Compound  Space group  Case  Theory  Result
HfPtSn  F-43m  -  r2SCAN+rVV10  elastic shear modulus 75 GPa; Young's modulus 194 GPa
WAsPSe2  P3m1  -  r2SCAN+rVV10  volume 22.0 Å³/atom
Ir2CuGe  Fm-3m  -  PBEsol  bulk modulus B 266 GPa
Li6Cu4MgZn4Si5S20  I-4  nickel-for-copper substitution  the study of a defect (r2SCAN, along one configuration coordinate)  width of the acceptor-related luminescence band at room temperature 0.31 eV; Huang–Rhys parameter S of the defect center 6.8
MoGa2 (151) surface  Cmcm  -  r2SCAN  surface energy 1.90 J m⁻²
tetragonal LaVO4  I41/amd  interstitial hydrogen atom  derived from the study of a defect (r2SCAN, against HSE06's band edges), and from the study of self-trapping (r2SCAN, with the carrier's self-interaction removed)  energy cost of replacing a hole with a proton -1.76 eV
cubic HfW2O8  -  -  PBEsol  net magnetization 0.00 μ_B/atom
beta-Hg2MoO4  P21/c  -  r2SCAN+rVV10  net magnetization 0.00 μ_B/atom
Ge2S3  Pnma  -  r2SCAN+rVV10  bulk modulus B 30 GPa
BiAsO4  I41/a  -  r2SCAN+rVV10  bulk modulus B 149 GPa
Nd6Mg3GeSe14  P3  (20-21) surface  r2SCAN  surface energy 0.60 J m⁻²
BaAlSi  P63/mmc  -  r2SCAN  density 3.83 g/cm³; energy above the convex hull of competing phases -35 meV/atom; E_coh 3.91 eV atom⁻¹; Fermi-level density of states 0.45 per eV per atom
Pt5Al  P-62m  (10-11) surface  r2SCAN  surface energy 1.71 J m⁻²
NaCaP  F-43m  -  r2SCAN  elastic shear modulus 26 GPa; Young's modulus 65 GPa
Zn16(O2)2(OH)15F13  P1  -  r2SCAN  density 4.74 g/cm³; energy above the convex hull of competing phases 54 meV/atom; E_coh 3.62 eV atom⁻¹
PaCo2Si2  I4/mmm  -  r2SCAN  average energy of a set of vacancies 2.63 eV
Rb3BAs2 (100) surface  C2/c  -  r2SCAN+rVV10  surface energy 0.31 J m⁻²
V2W3O14  Pmmn  -  r2SCAN+D4  formation enthalpy -2.38 eV atom⁻¹
Hf8Cd2Al2N5  P-3m1  -  r2SCAN  volume 15.6 Å³/atom
Cd3Al2Sn3As8  P-42m  -  r2SCAN+rVV10  elastic shear modulus 28 GPa; Young's modulus 74 GPa
SmPtAl  Pnma  -  r2SCAN  elastic shear modulus 34 GPa; Young's modulus 93 GPa
Rb2Ba4Ti2O9  I4/m  -  r2SCAN  density 4.90 g/cm³; energy above the convex hull of competing phases 30 meV/atom; E_coh 5.54 eV atom⁻¹
scheelite-type CeGeO4  -  -  HSE06  calculated band gap 3.25 eV
Cu3WO6 (100) surface  Pa-3  -  r2SCAN  VBM depth below vacuum 6.93 eV